According to r2SCAN, åkermanite-type Sr2CuSi2O7 has a density of 4.06 g/cm³, an energy above competing phases of 37 meV/atom and a cohesive energy of 5.88 eV/atom. According to r2SCAN, GdCu2I5 (C2/c, No. 15) has a density of 5.44 g/cm³, an energy above competing phases of 28 meV/atom and a cohesive energy of 3.15 eV/atom. At the r2SCAN level, Ba4Cr3Ni5As8 (C2, No. 5) shows a density of 6.38 g/cm³, an energy above competing phases of -9 meV/atom, a cohesive energy of 3.99 eV/atom and a states at Fermi level of 0.36 per eV per atom. According to PBE, Pd5Pt2Pb (P4/mmm, No. 123) has a density of 14.38 g/cm³, an energy above competing phases of 38 meV/atom, a cohesive energy of 4.19 eV/atom and a states at Fermi level of 1.19 per eV per atom. At the r2SCAN level, UMgPt2 (Fm-3m, No. 225) (treated as non-magnetic) shows a density of 14.43 g/cm³, a cohesive energy of 5.29 eV/atom and a states at Fermi level of 1.896 per eV per atom. According to PBE, BaMgHgSb2 (P3m1) has a density of 6.08 g/cm³, an energy above competing phases of 11 meV/atom, a cohesive energy of 2.40 eV/atom and a states at Fermi level of 0.04 per eV per atom. At the r2SCAN level, LiLaMg2 (Fm-3m, No. 225) shows a density of 3.03 g/cm³, an energy above competing phases of 88 meV/atom, a cohesive energy of 2.26 eV/atom and a states at Fermi level of 0.44 per eV per atom. According to r2SCAN+rVV10, Hf3Nb6Se (Cmcm, No. 63) has a density of 10.35 g/cm³, an energy above competing phases of 77 meV/atom, a cohesive energy of 6.55 eV/atom and a states at Fermi level of 1.06 per eV per atom. At the r2SCAN+rVV10 level, NdTcB2O8 (P-1, No. 2) shows a density of 3.93 g/cm³ and an energy above competing phases of 19 meV/atom. According to r2SCAN+rVV10, PbBiAuO2 (Cmcm, No. 63) has a density of 11.25 g/cm³ and a cohesive energy of 3.87 eV/atom. At the r2SCAN level, NaFe(CN)3 (R3c) (no spin) shows a density of 2.40 g/cm³ and a cohesive energy of 5.43 eV/atom. When NaFe(CN)3 (phase not stated) is measured, the density is 2.22 g/cm³ (theoretical (crystallographic) density). At the r2SCAN level, La9Mg5Al2 (P4/mmm) shows a density of 4.73 g/cm³, a cohesive energy of 3.35 eV/atom and a states at Fermi level of 0.74 per eV per atom. At the r2SCAN level, Mn4FeBe7 (P-3m1) shows a density of 4.77 g/cm³, an energy above competing phases of 68 meV/atom, a cohesive energy of 3.82 eV/atom and a states at Fermi level of 0.13 per eV per atom. At the r2SCAN level, RhIrO4 (P2_1/c, No. 14) shows a density of 9.47 g/cm³, an energy above competing phases of 6 meV/atom, a cohesive energy of 4.96 eV/atom and a states at Fermi level of 0.53 per eV per atom. According to r2SCAN, Be6B2C3 (P-3m1, No. 164) has a density of 2.52 g/cm³, a cohesive energy of 5.37 eV/atom and a states at Fermi level of 0.018 per eV per atom. According to r2SCAN, YIrSn (P-62m) has a density of 10.49 g/cm³, an energy above competing phases of -75 meV/atom, a cohesive energy of 5.74 eV/atom and a states at Fermi level of 0.79 per eV per atom. At the r2SCAN level, BaCa2N2 (P-3m1) shows a density of 4.08 g/cm³, an energy above competing phases of 73 meV/atom and a cohesive energy of 3.92 eV/atom. According to r2SCAN+rVV10, Bi4Se3S3 (Pmn2_1, No. 31) has a density of 7.17 g/cm³, an energy above competing phases of 13 meV/atom and a cohesive energy of 3.19 eV/atom. According to r2SCAN+rVV10, LiTaO2F2 (I-4m2, No. 119) has a density of 6.02 g/cm³, an energy above competing phases of 36 meV/atom and a cohesive energy of 6.14 eV/atom. At the PBE level, BiZnO2I (P4mm, No. 99) shows a density of 6.76 g/cm³, an energy above competing phases of 56 meV/atom and a cohesive energy of 3.33 eV/atom. According to r2SCAN+D3, NbTeI3 (P2/c, No. 13) has a density of 5.56 g/cm³ and an energy above competing phases of -18 meV/atom. At the r2SCAN+rVV10 level, CoPt2SnSe8 (C2/m, No. 12) (treated as non-magnetic) shows a density of 7.87 g/cm³, a cohesive energy of 3.93 eV/atom and a states at Fermi level of 0.286 per eV per atom. At the r2SCAN+rVV10 level, LiBeN (Pnma, No. 62) shows a density of 2.52 g/cm³ and a cohesive energy of 4.39 eV/atom. At the r2SCAN+D4 level, silver hexathiohypodiphosphate (P312, No. 149) shows a density of 4.46 g/cm³. At the PBE level, Ta5BAs3 (P6_3/mcm, No. 193) shows a density of 13.47 g/cm³, an energy above competing phases of 213 meV/atom, a cohesive energy of 6.57 eV/atom and a states at Fermi level of 0.47 per eV per atom. At the r2SCAN level, V3Mn (Pm-3n, No. 223) shows a density of 6.61 g/cm³, an energy above competing phases of 56 meV/atom and a cohesive energy of 4.37 eV/atom. At the r2SCAN level, URuGe (P-62m, No. 189) shows a density of 12.37 g/cm³, an energy above competing phases of 13 meV/atom, a cohesive energy of 5.76 eV/atom and a states at Fermi level of 0.48 per eV per atom. According to r2SCAN, Sr3Mg9As8 (P-3m1, No. 164) has a density of 3.71 g/cm³, an energy above competing phases of 27 meV/atom and a cohesive energy of 3.23 eV/atom. At the r2SCAN level, MgFe2Cr3O8 (R-3m) shows a density of 4.83 g/cm³, an energy above competing phases of 6 meV/atom, a cohesive energy of 5.42 eV/atom and a states at Fermi level of 0.47 per eV per atom. According to r2SCAN+rVV10, LiTlSe2 (I-42d, No. 122) has a density of 5.73 g/cm³, an energy above competing phases of 0 meV/atom and a cohesive energy of 3.06 eV/atom. At the r2SCAN+rVV10 level, CsNbCl6 (F-43m) shows a density of 2.82 g/cm³, an energy above competing phases of 32 meV/atom and a cohesive energy of 3.75 eV/atom. According to PBE, VMnCoGa (F-43m, No. 216) has a density of 8.21 g/cm³, an energy above competing phases of 30 meV/atom, a cohesive energy of 4.50 eV/atom and a states at Fermi level of 0.12 per eV per atom.